Computed values

Within HSE06 ΔSCF on r2SCAN+rVV10 geometries, a surface Zn atom (bonded to 3 O, and to O of the adsorbate; 1.3 Å below the adsorbate-free surface's top heavy atom) beside reacted H2O2 (split into HO2 (on Zn) and H (on O)) on bare amorphous InGaZnO4 (coverage 0.86 per nm²) (remark: its lab check passed, but had no case like this; one small patch, and a learned potential made the glass; its calibration, in a metal, may not carry over; other products may be lower) is found to have a Zn 2p3/2 binding energy (referenced to the vacuum level of the adsorbate-free surface, calibrated to one measured line) of 1027.89 eV. An In atom (bonded to 5 O; 2.56 Å from the defect) at an O vacancy holding one H (charge +1; as H on metal; the missing O was bonded to 2 In, 1 Ga and 1 Zn; nearest metals Ga at 1.7 Å, In at 2.1 Å, In at 2.6 Å, Zn at 2.6 Å and Ga at 3.7 Å) in amorphous oxide with a metal composition of In:Ga:Zn = 1:3:2 was studied in r2SCAN (remark: not checked against measurements; a learned potential made the glass; without the cell's charged background, about 0.2 eV higher per unit of positive charge; with the core hole its sign may differ), where its initial-state In 1s core-level shift (CLS) from the mean In binding energy in the defect-free film equals 0.71 eV and its In 1s binding energy shift in the initial-state approximation, relative to the same atom without the defect equals 0.52 eV. a threefold-coordinated N with a dangling bond (bonded to three Ga) near SiO₂/GaN interfaces on polar GaN faces (1.0 Å into the GaN from interface 2, the N face, (000-1), of GaN against SiO2, total charge 0, reaction: N• + H2 → N-H + H) was studied in LC-ωPBE (remark: one path at one site in one model; the reactants have a lower arrangement; not checked against measurements), where its E_a,fwd equals 0.50 eV. Within r2SCAN on HSE06 geometries, interstitial As in zincblende gallium monoarsenide (charge 0, spin 1/2, about Cs symmetry, nucleus: As with 4 Ga at 2.44 to 2.48 Å, 3.24 Å from the atom with the most spin, mean of 2 alike) is found to have a C_Q(⁷⁵As) of 11.1 MHz and a spin-up minus spin-down electron count in the atom's Voronoi cell of 0.034 electrons.